Computed values

Tricarbonyl(trimethylenemethane)ruthenium adsorbed on a full inhibitor layer of 1,2,4-triazole (bound by triazole → C2H2N3* + ½ H2; 5.6 per nm²), less one molecule per cell, on bare TiN(100) (1.78 nm² cell) was studied in r2SCAN+rVV10 (remark: not checked against measurements), where its non-dissociative adsorption energy (negative if bound) equals -0.97 eV. Within optB88-vdW//r2SCAN+rVV10, MoO2Cl2 adsorbed on a full inhibitor layer of trimethoxy(propyl)silane (bound by Si(nPr)(OMe)3 + H* → SiC5H13O2* + CH4O; 2.8 per nm²) on amorphous SiO2 with 4.1 OH per nm² (1.45 nm² cell) (remark: not checked against measurements; one patch of a glass that a learned potential made; the slab has a lower form) is found to have a non-dissociative adsorption energy (negative if bound) of -0.51 eV. RuO4 adsorbed on a full inhibitor layer of hexafluoroacetylacetone (enol) (bound by Hhfac → C5HO2F6* + ½ H2; 2.7 per nm²) on Cu (111), bare (in-plane cell area 1.48 nm²) was studied in optB88-vdW//r2SCAN+rVV10 (remark: not checked against measurements; the inhibitors move aside, over an unknown barrier), where its non-dissociative adsorption energy (negative if bound) equals -2.66 eV. Within optB88-vdW//r2SCAN+rVV10, MoCl5 adsorbed on a full inhibitor layer of acetic acid (bound by AcOH + OH* → C2H3O2* + H2O; 5.4 per nm²) on amorphous Al$_{2}$O$_{3}$ surface bearing 7.2 OH groups per nm² (in-plane cell area 1.11 nm²) (remark: not checked against measurements; one patch of a glass that a learned potential made; the reference layer relaxed to a lower form; the slab has a lower form) is found to have a non-dissociative adsorption energy (negative if bound) of -1.24 eV. Within r2SCAN+rVV10, bis(cyclopentadienyl)ruthenium adsorbed on a full inhibitor layer of acetic acid (bound by AcOH + NH2* → C2H3O2* + NH3; 4.3 per nm²), less one molecule per cell, on NH$_{2}$/NH-terminated amorphous Si$_{3}$N$_{4}$ (4.3 NH$_{2}$/nm², 4.3 NH/nm²) (in-plane cell area 1.16 nm²) (remark: not checked against measurements; one patch of a glass that a learned potential made; the slab has a lower form) is found to have a non-dissociative adsorption energy (negative if bound) of -0.85 eV. Within rev-vdW-DF2//r2SCAN+rVV10, aniline adsorbed on Cu2O(100) with 5.6 bridging OH per nm² (a model of copper's native oxide) (1.43 nm² cell) (remark: not checked against measurements) is found to have a non-dissociative adsorption energy (negative if bound) of -0.76 eV. MoCl5 adsorbed on a full inhibitor layer of butyl(dimethylamino)dimethylsilane (bound by SiMe2(nBu)(NMe2) → SiC8H20N* + ½ H2; 2.0 per nm²), less one molecule per cell, on bare Mo(110) (1.54 nm² cell) was studied in r2SCAN+rVV10 (remark: not checked against measurements), where its non-dissociative adsorption energy (negative if bound) equals -6.77 eV. HfCl4 adsorbed on a full inhibitor layer of (dimethylamino)trimethylsilane (bound by SiMe3(NMe2) + H* → SiC3H9* + C2H7N; 2.5 per nm²), less one molecule per cell, on disordered RuO$_{2}$/Ru(0001) with 3.8 OH nm⁻², a stand-in for ruthenium's native oxide (in-plane cell area 1.57 nm²) was studied in r2SCAN+rVV10 (remark: not checked against measurements; one patch of a glass that a learned potential made), where its non-dissociative adsorption energy (negative if bound) equals -2.49 eV.